Simulation summary

Compound, Case, Method, Remark, Local s spin magnetization inside the PAW sphere [electrons], p contribution to the atom's net spin in its projector augmented-wave (PAW) sphere [electrons]
InGaZnO4 in a low-density amorphous state at 5.53 g/cm³, "O atom (neighbours Zn at 2.00 Å (which has 4 O), Zn at 2.04 Å (4 O), In at 2.14 Å (5 O), In at 2.20 Å (4 O); 3.53 Å from the defect) at an O vacancy holding one H (charge 0; as H on metal; the missing O was bonded to 3 In and 1 Zn; nearest metals In at 1.8 Å, Zn at 2.2 Å, In at 2.5 Å, In at 2.7 Å and In at 2.8 Å)", LAK on r2SCAN geometries, a learned potential made the glass; it may ionize in a larger cell; this form is never the stable one in HSE06, 0.009, 0.074